## monoclinic LaYbAl$_{3}$O$_{7}$ in P2$_{1}$, no. 4
r²SCAN results
states at the Fermi level: 0.16 per eV per atom

## MgZr4Ir5 in P4/mmm
r²SCAN results
wavelength (dip in reflectance): 460 nm
reflectance (dip in reflectance): 41 %